DFT-r2SCAN predicts that hexagonal BiSnCu [P63mc] has a formation enthalpy of 0.16 eV/atom.
DFT-r2SCAN predicts that tetragonal PdMoTiHf [P4mm] has a formation enthalpy of -0.43 eV/atom.